Simulation summary

ScIn5 (Cmmm) / DFT-r2SCAN / volume per atom: 23.9 Å³ per atom
Ca₂Pt₆B (#225) / DFT-r2SCAN / volume per atom: 15.9 Å³ per atom
Sr₂MnPt₃Sb₄ (#115) / DFT-r2SCAN / volume per atom: 23.6 Å³ per atom
LaScZn3 (Cmcm) / DFT-r2SCAN / volume per atom: 21.1 Å³ per atom